Calculated properties

| Crystal | System | Theory | Remark | Result |
|---|---|---|---|---|
| interstitial H near the interface of SiO2 on the polar faces of Al0.25Ga0.75N | 4.8 Å into the Al0.25Ga0.75N from interface 2, the N face, (000-1), of Al0.25Ga0.75N against SiO2, bonded to 1 N at charge +1, bonded to 2 Al + 1 Ga at charge -1 | TASK | one site in one model; one charge is only metastable; the same calculation in HSE06 missed its lab check | ε(+1/0) − E_VBM, Al0.25Ga0.75N 3.73 eV |
| an N vacancy near the interface of Al2O3 on Al0.25Ga0.75N(0001) | 6.1 Å into the Al0.25Ga0.75N from interface 2, the N face, (000-1), of Al0.25Ga0.75N against Al2O3, at a site bonded to 1 Al + 3 Ga | DFT-HSE06 | one site in one model; this method missed its lab check | ε(+3/+1) − E_VBM, Al0.25Ga0.75N 0.57 eV; thermodynamic transition level (+3/+1), energy below the conduction band edge of Al0.25Ga0.75N 3.14 eV; (+3/+1) charge transition level above the VBM of amorphous Al2O3 1.62 eV; depth of the (+3/+1) defect level below the conduction band edge of amorphous Al2O3 3.82 eV; ε(+1/0) − E_VBM, Al0.25Ga0.75N 3.33 eV; thermodynamic transition level (+1/0), energy below the conduction band edge of Al0.25Ga0.75N 0.39 eV |
| unsaturated bond on a Ga atom bonded to three N atoms, close to the interface of Si3N4 on the polar faces of Al0.25Ga0.75N | 0.6 Å into the Al0.25Ga0.75N from interface 1, the metal face, (0001), of Al0.25Ga0.75N against Si3N4 | TASK | one site in one model; a metastable level in HSE06; the same calculation in HSE06 failed its lab check on Si and SiC | ε(+1/0) − E_VBM, Al0.25Ga0.75N 2.35 eV |
| vacant N site close to the coherent, pseudomorphic Al0.25Ga0.75N/GaN(0001) interface | 6.2 Å into the GaN from interface 2, the N face, (000-1), of GaN against Al0.25Ga0.75N, at a site bonded to 4 Ga | DFT-HSE06 | one site in one model; this method missed its lab check | ε(+1/0) − E_VBM, Al0.25Ga0.75N 3.26 eV; thermodynamic transition level (+1/0), energy below the conduction band edge of Al0.25Ga0.75N 0.46 eV; ε(0/-1) − E_VBM, GaN 3.17 eV; thermodynamic transition level (0/-1), energy below the conduction band edge of GaN 0.04 eV; ε(0/-1) − E_VBM, Al0.25Ga0.75N 3.33 eV; thermodynamic transition level (0/-1), energy below the conduction band edge of Al0.25Ga0.75N 0.39 eV |